## tetragonal AlRu₅Mo₄ [P4/mmm], sheared by +2.25% between the [100] and [001] axes
PET-MAD-S 1.6 (machine-learned potential) results
energy relative to the unstrained cell: 2.129 meV/atom
shear stress: 2.044 GPa

## tetragonal CoRhMo₂ [P4/mmm]
DFT-PBEsol results
elastic constant C33: 468.4 GPa
elastic constant C44: 189.1 GPa
Poisson's ratio (Hill average): 0.286
longitudinal speed of sound in a polycrystal: 6.635 km/s
transverse speed of sound in a polycrystal: 3.631 km/s
elastic Debye temperature: 507.6 K

## monoclinic Sn₄CdMgO₆ [Pm], (001) biaxial strain, ε = +2%
DFT (LDA) results
calculated band gap: 0.35 eV

## orthorhombic W₆NbTa [Cmmm]
DFT (LDA) results
remark: doubtful
density of states within about 0.2 eV of the Fermi level: 0.349 states/eV per atom

## orthorhombic Cd₂Zn₂SSeTe₂ [Amm2], (001) biaxial strain, ε = -2.4%
MACE-MPA-0+D3(BJ) (machine-learned potential) results
energy relative to the unstrained cell: 4.472 meV/atom
mean in-plane stress, positive in tension: -1.101 GPa

## orthorhombic Sc₄AsSe₃ [Cmmm], +1.5% strain applied along the [010] axis
SevenNet-l3i5 (machine-learned potential) results
volume: 20.7 Å³ per atom

## triclinic NbBiPb₂O₆ [P1̄], lattice parameters set to Ba₂BiNbO₆ values
hybrid DFT (HSE06) results
calculated band gap: 2.85 eV

## rhombohedral AlScY₂O₆ [R3̄], -1.6% strain applied along the [0001] axis
SevenNet-l3i5 (machine-learned potential) results
lowest optical phonon at the zone centre (negative if imaginary): 107.5 cm⁻¹